{"formula": "hexagonal CaPPd", "sg": "P6_3/mmc, hexagonal", "case": "-1% biaxial strain in the (10-10) plane", "xc": "PET-OMat-S (machine-learned potential)", "E(ε) − E(0) [meV per atom]": 1.050, "average in-plane stress (tensile positive) [GPa]": -0.869}